DFT results

crystal, space group, case, method, formation energy at the VBM for charge state +1 [eV], formation energy at the VBM for charge state 0 [eV], formation energy at the VBM for charge state -1 [eV]
alumina, "Pbcn, no. 60", "interstitial hydrogen (H_i), under the most favorable growth conditions for the defect", r2SCAN with HSE06 band edges, -1.36, 5.03, 9.62